Computed values

## bilayer of α-In2Se3-type In2S3 (fourfold side down) on α-In2Se3-type In2S3 (fourfold side up) sliding from AcBbA BcCaB to AcBbA CaAbC stacking, stacking written from the bottom layer up, anion sites capitalized
rev-vdW-DF2 results
remark: not checked against measurements; a layer's own planes slip at some shifts, so it may keep its form only by symmetry; sensitive to the choice of valence shells; a change to the β form may be easier than sliding
interlayer sliding barrier: 20.11 meV per unit cell
sliding barrier per area ΔE/A: 1.534 meV/Å²

## a parallel bilayer of InSe sliding from AbbA BccB to AbbA CaaC stacking, under a vertical pressure of 0.5 GPa, sites lettered from the bottom, anions in capitals
rev-vdW-DF2 results
remark: not checked against measurements; sensitive to the choice of valence shells
interlayer sliding barrier: 25.92 meV per unit cell
sliding barrier per area ΔE/A: 1.839 meV/Å²
peak shear stress between the layers: 397 MPa